First-principles data

* Na4Zn2FeCuF12 [Cm]: r²SCAN (remark: doubtful: it includes the strain energy of another functional's geometry) ΔE_mix vs. Amm2 Na2ZnFeF6 and Amm2 Na2ZnCuF6 -20.24 meV atom⁻¹